First-principles data

When the (10-10) face of V3SeCl7 (#186) is calculated with r2SCAN, the surface energy γ is 0.4 J/m^2.